SrZn2Ge2 [I4/mmm], neutral missing Ge atom, μ_Ge at the Ge-rich limit by r2SCAN => unrelaxed formation energy E_f 1.38 eV
La2Fe2O3S2 [I4/mmm], neutral missing O atom, 2a site (0, 0, 0), O-rich conditions by r2SCAN => unrelaxed formation energy E_f 4.61 eV, change in net magnetic moment 0.0 Bohr magnetons
MnCu7 [Fm-3m], neutral missing Cu atom, under copper-rich conditions, 24d position at fractional coordinates 0, 0.25, 0.25 by r2SCAN => unrelaxed formation energy E_f 1.20 eV, change in net magnetic moment 0.2 Bohr magnetons
Mg3Nb6O11 [P-3m1], neutral missing Mg atom, 1a site (0, 0, 0), Mg-rich conditions by r2SCAN => unrelaxed formation energy E_f 5.08 eV
YBO2Se [Cmc21], neutral O vacancy, site 4a at 0 0.03 0.08, O-rich by r2SCAN => unrelaxed formation energy E_f 7.12 eV, change in net magnetic moment 0.0 Bohr magnetons
Ge8Se7S [P-1], neutral Ge vacancy, site 2i at 0.09 0.22 0.12, Ge-rich by r2SCAN+rVV10 => unrelaxed formation energy E_f 1.66 eV, change in net magnetic moment 0.0 Bohr magnetons
Mo3Se4 [R-3], neutral Se vacancy, site 6c at 0 0 0.22, Se-rich by r2SCAN => unrelaxed formation energy E_f 2.82 eV, change in net magnetic moment 0.0 Bohr magnetons
TiW [Fd-3m], neutral missing Ti atom, μ_Ti at the Ti-rich limit by r2SCAN => unrelaxed formation energy E_f 2.95 eV, change in net magnetic moment -0.6 Bohr magnetons
La3Ni4Ge4 [Immm], neutral missing Ni atom, under Ni-rich conditions, 4j site with fractional coordinates 0.5, 0, 0.1 by r2SCAN => unrelaxed formation energy E_f 0.91 eV, change in net magnetic moment 0.0 Bohr magnetons
alpha-Cu2P2O7 [C2/c], neutral P vacancy, P-rich by r2SCAN => unrelaxed formation energy E_f 14.99 eV, change in net magnetic moment 1 Bohr magnetons
La3Ni3Zn [Cmcm], neutral missing Ni atom, 8f position, fractional coordinates 0, 0.43, 0.58, nickel-rich environment by r2SCAN => unrelaxed formation energy E_f 1.04 eV, change in net magnetic moment 0.0 Bohr magnetons
sulvanite (Cu3VS4), neutral missing S atom, μ_S at the S-rich limit by r2SCAN => unrelaxed formation energy E_f 3.87 eV, change in net magnetic moment 0.0 Bohr magnetons
Fe3AlC [R-3m], neutral missing Al atom, μ_Al at the Al-rich limit by r2SCAN => unrelaxed formation energy E_f 2.84 eV, change in net magnetic moment 0.6 Bohr magnetons
V6C5 [P3112], neutral missing C atom, site 3a at 0.44 0.56 1/3, C-rich by r2SCAN => unrelaxed formation energy E_f 1.70 eV, change in net magnetic moment 0.0 Bohr magnetons
Sr4AlTaO8 [Cmmm], neutral missing Ta atom, μ_Ta at the Ta-rich limit by r2SCAN => unrelaxed formation energy E_f 18.65 eV, change in net magnetic moment 1 Bohr magnetons
Ir2CuAl4 [R-3m], neutral missing Cu atom, μ_Cu at the Cu-rich limit by r2SCAN => unrelaxed formation energy E_f 0.90 eV, change in net magnetic moment 0.0 Bohr magnetons
MgNi6Ga5 [Cmmm], neutral Mg vacancy, Mg-rich by r2SCAN (remark: ends as Ni on Mg's site beside a vacancy of Ni) => unrelaxed formation energy E_f 1.77 eV, change in net magnetic moment 0.0 Bohr magnetons
Sc2GeTe4 [C2/m], neutral missing Ge atom, μ_Ge at the Ge-rich limit by r2SCAN+rVV10 => unrelaxed formation energy E_f 0.35 eV, change in net magnetic moment 0.0 Bohr magnetons
ordered Mg0.5Hg0.5Te [R3m], neutral missing Te atom, 3a site (0, 0, 0.87), Te-rich conditions by r2SCAN+rVV10 => unrelaxed formation energy E_f 2.77 eV, change in net magnetic moment 0.0 Bohr magnetons
LaNiSi [I41md], neutral missing La atom, μ_La at the La-rich limit by r2SCAN => unrelaxed formation energy E_f 4.60 eV, change in net magnetic moment 0.0 Bohr magnetons
Sr5Bi2O2 [P4/mmm], neutral missing Bi atom, 1d site (0.5, 0.5, 0.5), under Bi-rich conditions by r2SCAN+rVV10 => unrelaxed formation energy E_f 3.64 eV
lithiotantite (LiTa3O8), neutral missing O atom, 4e (0.15, 0.07, 0.45), O-rich environment by r2SCAN => unrelaxed formation energy E_f 6.42 eV, change in net magnetic moment 0.0 Bohr magnetons
Cu8Si [I4/mmm], neutral missing Si atom, μ_Si at the Si-rich limit by r2SCAN => unrelaxed formation energy E_f 1.19 eV, change in net magnetic moment 0.0 Bohr magnetons
HfSnS3 [Pnma], neutral missing S atom, Wyckoff 4c, x = 0.27, y = 0.25, z = 0.22, sulfur-rich by r2SCAN+rVV10 => unrelaxed formation energy E_f 3.32 eV, change in net magnetic moment 0.0 Bohr magnetons
Cu3PSe4 [Pmn21], neutral P vacancy, P-rich by r2SCAN => unrelaxed formation energy E_f 2.41 eV
BaRh2Ge2 [I4/mmm], neutral missing Ge atom, μ_Ge at the Ge-rich limit by r2SCAN => unrelaxed formation energy E_f 2.98 eV, change in net magnetic moment 0.0 Bohr magnetons
Cu4SiP8 [I41/a], neutral missing Cu atom, μ_Cu at the Cu-rich limit by r2SCAN => unrelaxed formation energy E_f 1.23 eV
Mg2Pt5Ga [Pbam], neutral missing Mg atom, μ_Mg at the Mg-rich limit by r2SCAN => unrelaxed formation energy E_f 3.36 eV, change in net magnetic moment 0.0 Bohr magnetons
Ba2BiInSe5 [Cmc21], neutral In vacancy, In-rich by r2SCAN+rVV10 => unrelaxed formation energy E_f 4.99 eV, change in net magnetic moment 1 Bohr magnetons
ordered TiGe1.5Si0.5 [Pmma], neutral missing Ge atom, 2e (0.25, 0, 0.75), Ge-rich environment by r2SCAN (remark: ends as Si on Ge's site beside a vacancy of Si) => unrelaxed formation energy E_f 1.33 eV, change in net magnetic moment 0.0 Bohr magnetons
Y6Ge3S14 [P3], neutral missing S atom, 3d site (0.09, 0.24, 0.25), under S-rich conditions by r2SCAN => unrelaxed formation energy E_f 2.78 eV, change in net magnetic moment 0.0 Bohr magnetons
SrMg2Au [Cmcm], neutral Au vacancy, Au-rich by r2SCAN => unrelaxed formation energy E_f 2.37 eV